Within HSE06+D3(BJ), Pt5PdS12 in C2/m (+0.8% strain applied along the [100] axis) is found to have a mean electron effective mass of 0.35 electron masses. C7H6As2 in P21 (on the lattice of C7H6P2) was studied in r2SCAN+rVV10, where its mean electron effective mass equals 2.10 electron masses. Na2PuCl6 in C2/m was studied in PBEsol+U+D4 (remark: doubtful), where its mean electron effective mass equals 9.24 electron masses. monoclinic bismuth trioxide (-2% strain applied along the [100] axis) was studied in DFT (r2SCAN) (remark: doubtful), where its mean electron effective mass equals 0.56 electron masses. PbMgLa2O5 in Immm (same cell size and shape as BaMgLa2O5) was studied in rSCAN, where its mean electron effective mass equals 0.47 electron masses. ZnInGaSe2Te2 in C2 was studied in DFT-PBEsol (remark: doubtful), where its mean electron effective mass equals 0.11 electron masses. TiVF6 in I4/mmm was studied in DFT (r2SCAN) (remark: doubtful), where its mean electron effective mass equals 1.56 electron masses. Within rev-vdW-DF2, HfSnPtS6 in P3m1 (same cell size and shape as HfSnPtSe6) is found to have a mean electron effective mass of 0.61 electron masses. Ga2SnGeO7 in Cm (on the lattice of In2SnGeO7) was studied in SG4, where its mean electron effective mass equals 0.18 electron masses. BiSbSe2Te in P3m1 was studied in r2SCAN+rVV10, where its mean electron effective mass equals 0.19 electron masses. C4H6N4O3S2 in P-1 was studied in r2SCAN+D3(BJ), where its mean electron effective mass equals 2.94 electron masses. Ge2TeS3 in C2 (+1% strain applied along the [010] axis) was studied in AM05, where its mean electron effective mass equals 0.88 electron masses. Within WC, Ca2AlTaO6 in Fm-3m (on the lattice of Sr2AlTaO6) is found to have a mean electron effective mass of 0.79 electron masses. NaLi2Y3S6 in C2/m was studied in DFT (LDA) (remark: doubtful), where its mean electron effective mass equals 0.49 electron masses. arsenic(III) selenide (As2Se3) in C2/m (pressurized to 1.5 GPa) was studied in GLLB-SC, where its mean electron effective mass equals 0.16 electron masses. Measurements on As2Se3 (phase not stated) at ambient pressure find an electron mass of 0.36 m_e. MgZnMo2O8 in P2 was studied in rSCAN, where its mean electron effective mass equals 1.45 electron masses.